When one HF molecule in densified a-SiO2 is calculated with r2SCAN+rVV10 (remark: not checked against measurements; the glass is a bond-switching model; in some cells a lower path may be missing), the 5-cell median of the bottleneck energy on the easiest permeation path through the glass, relative to the permeant in vacuum is 0.55 eV, the permeation activation energy EP including zero-point energy (highest point of the easiest path across the glass, gas-phase reference, 5-cell median) is 0.64 eV, the migration barrier from the lowest-energy site to the highest saddle point on the most favorable path through the glass, median across 5 simulation cells is 1.03 eV and the ZPVE-corrected diffusion energy barrier (top of the easiest percolation path through the glass, lowest-energy site taken as zero, median over 5 cells) is 1.05 eV.
When one HF molecule in amorphous carbon-doped silicon oxide (SiCOH) with a methyl/Si molar ratio of two thirds (represented by Si27C18O45H54) (at one cell's bottleneck, centred 1.49 Å from the nearest atom of the undisturbed glass, closest contact H to O 1.56 Å) is calculated with rev-vdW-DF2 on r2SCAN+rVV10 geometries (remark: not checked against measurements; the glass is a bond-switching model; what the saddle joins is unconfirmed; a lower path may be missing; the top is approximate, as no saddle converged), the permeation barrier (highest point on the lowest-barrier path through the glass, relative to the free gas) is 0.03 eV and the bottleneck energy of the easiest diffusion path through the glass, relative to the most stable site is 0.52 eV.